Calculated properties

Crystal; Symmetry; System; Theory; Remark; Result
PdScP; P6̄2m, no. 189; -; DFT (PBEsol); -; "density of states within about 0.2 eV of the Fermi energy 0.214 states/eV per atom; Voigt–Reuss–Hill shear modulus 76.04 GPa; Hill Young's modulus EH 195.4 GPa; elastic stiffness coefficient c11 247.1 GPa; elastic stiffness coefficient c12 100.3 GPa; elastic stiffness coefficient c13 109.6 GPa"
NiCoCaSi₂; I4̄m2, no. 119; (100) face, 3.9 Å slab; DFT (r2SCAN); doubtful; density of states within about 0.2 eV of the Fermi energy 0.631 states/eV per atom